DFT results

| Crystal | Space group | System | Functional | Cell volume per atom [Å³ per atom] |
|---|---|---|---|---|
| NiCu<sub>5</sub>Co<sub>4</sub> | P2/m | +1.6% uniaxial strain along [100] | PET-OMat-S (machine-learned potential) | 11.4 |